{"compound": "WICl₃", "space_group": "No. 15", "method": "r2SCAN+U+rVV10", "distance between the nearest tungsten and chlorine atoms [Å]": 2.32, "distance between the nearest tungsten and iodine atoms [Å]": 2.78}
{"compound": "FeP₃", "space_group": "No. 2", "method": "DFT-r2SCAN", "distance between the nearest iron and phosphorus atoms [Å]": 2.17, "P–P nearest-neighbor distance [Å]": 2.17}
{"compound": "LaIr₂Al₂", "space_group": "No. 139", "method": "DFT-r2SCAN", "distance between the nearest iridium and aluminum atoms [Å]": 2.52, "distance between the nearest lanthanum and iridium atoms [Å]": 3.18}
{"compound": "Ca₃Pt₃Ge", "space_group": "No. 12", "method": "DFT-r2SCAN", "distance between the nearest platinum and germanium atoms [Å]": 2.46, "Pt–Pt nearest-neighbor distance [Å]": 2.67, "distance between the nearest calcium and platinum atoms [Å]": 2.99, "distance between the nearest calcium and germanium atoms [Å]": 3.04}
{"compound": "CaPb₂SnBr₈", "space_group": "No. 10", "method": "r2SCAN+rVV10", "distance between the nearest calcium and bromine atoms [Å]": 2.89, "distance between the nearest tin and bromine atoms [Å]": 2.96, "distance between the nearest lead and bromine atoms [Å]": 3.01}
{"compound": "Sc₂NiCuC", "space_group": "No. 123", "method": "DFT-r2SCAN", "distance between the nearest nickel and carbon atoms [Å]": 1.81, "distance between the nearest scandium and carbon atoms [Å]": 2.26, "distance between the nearest scandium and copper atoms [Å]": 2.89}
{"compound": "LaInSn₂Br₈", "space_group": "No. 10", "method": "r2SCAN+rVV10", "distance between the nearest tin and bromine atoms [Å]": 2.88, "distance between the nearest lanthanum and bromine atoms [Å]": 2.94, "distance between the nearest indium and bromine atoms [Å]": 3.17}
{"compound": "ZrTi₃Sb₂P₂", "space_group": "No. 156", "method": "DFT-r2SCAN", "distance between the nearest titanium and phosphorus atoms [Å]": 2.46, "distance between the nearest zirconium and phosphorus atoms [Å]": 2.58, "distance between the nearest titanium and antimony atoms [Å]": 2.81}